Simulation summary

WNb6Pd in I4/mmm | r²SCAN | density 10.14 g/cc | mean nearest-neighbour distance 2.810 Å | unit-cell edge length a 4.606 Å | lattice parameter c 13.08 Å | average distance from the W site to its 14 nearest neighbors 2.998 Å
ZrSe₂I₂ in #12 | vdW-DF2 | conduction-band effective mass 1.09 mₑ